a-InGaZnO (In:Ga:Zn = 1:4:1), Ga atom (bonded to 4 O; 2.61 Å from the defect) at interstitial H (charge -1; as H on metal; nearest metals Ga at 1.5 Å, Ga at 2.6 Å, Ga at 2.6 Å, In at 2.9 Å and Zn at 3.2 Å) by r2SCAN (remark: such values missed their lab check; a learned potential made the glass; usually not the lowest form at this charge; includes a lasting rearrangement of the glass) => ⁷¹Ga quadrupolar coupling constant C_Q 14.6 MHz, EFG tensor asymmetry 0.55